DFT results

Crystal & System & Method & Remark & Band position (harmonic approximation) [cm-1] \\
\hline
alpha-cristobalite SiO2 (101) surface carrying 4.9 × 10¹⁴ single silanols/cm² & band of the C-O stretch of O bonded to C and Hf (mixed with the rock of CH3 bonded to C; the higher in wavenumber of 2 such; one mode per cell) at the reacting site after the step O-HfCl3* + iPrOH → O-HfCl2(OiPr)* + HCl (earlier: HfCl4 binds at O-H and loses Cl as HCl), cell covering 1.6 square nanometres & PBEsol & such values missed their lab check in r2SCAN+rVV10; another conformer than in r2SCAN+rVV10; the product may have lower forms & 1162 \\